Computed values

We ran r2SCAN on Cu2AsS3(110) surface (Cmc21) and found that its E_vac − E_F is 5.58 eV.
We ran r2SCAN on Fe2Ir(001) surface (Cmcm) and found that its E_vac − E_F is 4.97 eV.